oxygen vacancy in amorphous gallium–tin–zinc oxide (Ga:Sn:Zn atomic ratio 1:2:4) (12 sampled sites that can trap electrons, Fermi level at the conduction band minimum) was studied in HSE06 (relaxed in HSE06) (remark: a learned potential made the glass; not checked against measurements), where its percentage of sites favoring the 0 charge state energetically equals 58 % and its percentage of sites favoring the +2 charge state energetically equals 42 %.